Simulation summary

hybrid DFT (HSE06) gives Sr4SnSe5 in I4 a calculated band gap of 2.5 eV.
r2SCAN+rVV10 predicts that K4HfSe4 in P42/nmc has a calculated band gap of 3.2 eV.
DFT (r2SCAN) predicts that ZnPd$_3$Mg$_4$ in P4/mmm has a calculated band gap of 0.0 eV.
hybrid DFT (HSE06) predicts that Al$_2$Au$_8$Si in Immm has a calculated band gap of 0.0 eV.